Within rev-vdW-DF2, Ag2TeCl6 (space group R-3, no. 148) is found to have a cell volume per atom of 25.4 Å3/atom.

the TiNb2Si2 (101) surface (space group P4/mbm, no. 127) (9.2 Å thick layer) was studied in vdW-DF2, where its electronic density of states near the Fermi level (within about 0.2 eV) equals 0.600 states/eV per atom.